zinc-blende gallium(III) phosphide, substitutional Cu on the Ga site, charge 0, spin 1, about C3v symmetry, nucleus: P with 1 Cu at 2.31 Å and 3 Ga at 2.34 to 2.37 Å, 2.31 Å from the atom with the most spin, mean of 3 alike by PBEsol on HSE06 geometries (remark: sensitive to the k-mesh; the isotropic part lacks core polarization; in a test radical the isotropic part was over 25% off the all-electron value) → isotropic ³¹P hyperfine coupling constant 63.7 MHz, ³¹P anisotropic hyperfine coupling constant b (A∥ = a + 2b) 27.2 MHz